Calculated properties

[HLE16] Sr2CdAs2(100) (Cmc21), 8.8 Å film: E_vac − E_CBM = 3.15 eV
[PBEsol] alpha-OsP4(010), 14.0 Å film: E_vac − E_CBM = 4.95 eV
[PBEsol] CuIn2PSe2 (I-4m2), (100) surface, 4.1 Å film: E_vac − E_CBM = 4.30 eV
[rVV10] PbSnSSe (Pm), 2D form, 1 layer (remark: doubtful): E_vac − E_CBM = 4.16 eV
[PBEsol] BaZn2Sb2(010) (Pnma), 6.7 Å film: E_vac − E_CBM = 3.44 eV
[SCAN+rVV10] Cu2ZnSiO4 (C2/m), (010) surface, 7.0 Å film: E_vac − E_CBM = 3.77 eV
[r²SCAN+rVV10] Sc2S3(010) (Fddd), 7.7 Å film: E_vac − E_CBM = 4.27 eV
[HSE06] BeCdSe2(110) (Pmc21), 13.5 Å film: E_vac − E_CBM = 3.47 eV
[LDA] SrN6 (Fddd), (010) surface, 11.5 Å film: E_vac − E_CBM = 2.54 eV
[HSEsol] Hg2ZnSTe2 (P3m1), (11-20) surface, 6.5 Å film: E_vac − E_CBM = 4.11 eV
[vdW-DF-cx] BaHOCl (Pnma), (010) surface, 9.5 Å film: E_vac − E_CBM = 0.45 eV
[r2SCAN] BaSrW2O8(100) (I-4m2), 3.9 Å film: E_vac − E_CBM = 2.11 eV